Computed values

With B3LYP-D4/C-PCM, we obtain for the transition state in the aqueous cleavage of the Hf-N bond of HfF3-NH2 (a cluster model of the oxidised surface of a nitride of Hf) by water (3 further explicit waters, in pure water, hydrolysis; at this point: Hf-N breaks) a length of the Hf–N bond to the leaving group of 3.061 angstrom and an imaginary-mode frequency ν$_i$ (magnitude) of 151 cm^-1. With B3LYP-D4/C-PCM, we obtain for the second transition state in the aqueous cleavage of the Hf-N bond of HfF3-NHHf(OH)3 (a cluster model of the oxidised surface of a nitride of Hf) by HF with H3O⁺ (3 further explicit waters, etchant at 1 mol/L, its parts already together, a path on which the metal first binds the new group; at this point: Hf-N breaks) a length of the Hf–N bond to the leaving group of 3.165 angstrom and an imaginary-mode frequency ν$_i$ (magnitude) of 86 cm^-1. Calculations on Hf(N(CH$_3$)$_2$)4(g) + HCOOH(g) → Hf(N(CH$_3$)$_2$)3(HCOO)(g) + HN(CH$_3$)$_2$(g) with ωB97X-D3(BJ) yield a length of the reacting Hf–N bond in the first reactant of 2.05 angstrom, a Hf-N Mayer BO (reacting bond, reactant 1) of 1.04, a first reactant's Hirshfeld charge on hafnium of 0.70 e, an internuclear distance of the reacting H–O bond in the second reactant of 0.97 angstrom and a H–O Mayer bond order in the second reactant (reacting bond) of 0.95. Calculations on an intermediate of the gas-phase ligand exchange Hf(N(CH3)2)3Cp + AlCl3 → Hf(N(CH3)2)2CpCl + Al(N(CH3)2)Cl2 (singlet, not on the pathway, new bonds present alongside those to be cleaved) with ωB97X-D3(BJ) yield a length of the Hf–N bond that is cleaved in the reaction of 2.30 angstrom, a Mayer bond order of the reaction's scissile Hf–N bond of 0.48, a length of the Al–Cl bond that is cleaved in the reaction of 2.18 angstrom, a Mayer bond order of the reaction's scissile Al–Cl bond of 0.86, a Hf-Cl internuclear distance for the bond formed in going from reactants to products of 2.83 angstrom and a Mayer bond index of the Hf-Cl bond that the reaction creates of 0.37. With ωB97X-D3(BJ), we obtain for the gas-phase ligand exchange HfI4 + Al(N(CH3)2)3 → Hf(N(CH3)2)I3 + Al(N(CH3)2)2I a length of the new hafnium–nitrogen bond in the first reaction product of 1.97 angstrom, a BO_Mayer(Hf–N) of the new bond in product 1 of 1.24, a Hirshfeld charge of Hf in the first product of 0.48 e, a new Al–I bond length in the second product of 2.46 angstrom, a MBO of the newly formed Al–I bond in product 2 of 1.13 and a net charge on Al in the second product from Hirshfeld population analysis of 0.52 e.